Calculations on interstitial H at the single Shockley stacking fault (3,1) on (0001) in SiC (P63mc) (4H polytype, Zhdanov numbers counted towards the Si face, charge +1, relative to its lowest site in the bulk on the polar fault's lower-energy side) with HSE06 on r2SCAN geometries (VASP) (remark: not checked against measurements; a relaxation didn't converge; uncertain by about 0.005 eV from the potential step across the fault) yield a relative energy of the site coordinated by 1 C, 2.3 Å from the fault centre towards the anion-terminated face of 0.006 eV.